[vdW-DF3-opt1] Ga2TeS (P63mc): atomic volume = 25.7 Å³ per atom